DFT results

ordered Ga₀.₆Al₀.₄As₀.₆Sb₀.₄ (No. 119) by LDA (remark: doubtful: it includes the strain energy of another functional's geometry) → formation energy -0.24 eV/atom